CoPd₄Ni₃(112̄0) surface (space group No. 156), 3.9-Å-thick slab
functional: r²SCAN
net magnetic moment μ: 0.78 μ_B/atom

FePt₂(101) surface (space group No. 139), 13.2-Å-thick slab
functional: r²SCAN
net magnetic moment μ: 1.32 μ_B/atom

CoPt₃Cu₂(110) surface (space group No. 25), 4.3-Å-thick slab
functional: HSE06
net magnetic moment μ: 0.52 μ_B/atom

CoPtCuAl₅(110) surface (space group No. 99), 4.0-Å-thick slab
functional: r²SCAN
net magnetic moment μ: 0.14 μ_B/atom

TlNiGaF6 (space group P312), (11-20) surface, 10.4 Å film
functional: r²SCAN+rVV10
net magnetic moment μ: 0.22 μ_B/atom

CaIrO3-type NaCoF₃
functional: r²SCAN
net magnetic moment μ: 0.60 μ_B/atom

VMoF₆(101̄0) surface (space group No. 148), 4.5-Å-thick slab
functional: HSE06
net magnetic moment μ: 0.62 μ_B/atom

Fe₂Co₂Ni (space group No. 160)
functional: OFR2
net magnetic moment μ: 1.84 μ_B/atom

BaFeRhAs₂(100) surface (space group No. 119), 6.0-Å-thick slab
functional: HSE12
net magnetic moment μ: 0.52 μ_B/atom

Ti5Zn4Al (space group P4/mmm)
functional: r²SCAN
remark: doubtful
net magnetic moment μ: 0.43 μ_B/atom

Sc4FeAl3 (space group P4/mmm), (110) surface, 9.1 Å film
functional: SCAN+rVV10
net magnetic moment μ: 0.08 μ_B/atom

EuGa(001) surface (space group No. 12), 15.7-Å-thick slab
functional: HSE06
net magnetic moment μ: 3.58 μ_B/atom

Cs2NaTiCl6, (110) film, about 11 Å thick, with F for the outermost Cl
functional: HSE06
net magnetic moment μ: 0.10 μ_B/atom

VAlO₃(100) surface (space group No. 11), 19.6-Å-thick slab
functional: r²SCAN
remark: not the ground state
net magnetic moment μ: 0.40 μ_B/atom

Fe₂B (space group No. 140)
functional: r²SCAN
net magnetic moment μ: 1.55 μ_B/atom
measured: saturation moment per atom 1.27 μB (extrapolated to 0 K)

CaCo₂B₂N(100) surface (space group No. 139), 3.4-Å-thick slab
functional: PBEsol+SOC
net magnetic moment μ: 0.26 μ_B/atom